Calculated properties

When VTeSe in P3m1 is calculated with DFT (r2SCAN), the calculated band gap Eg is 0.00 eV. We ran DFT (r2SCAN) on GdAlC in Cmcm and found that its calculated band gap Eg is 0.00 eV.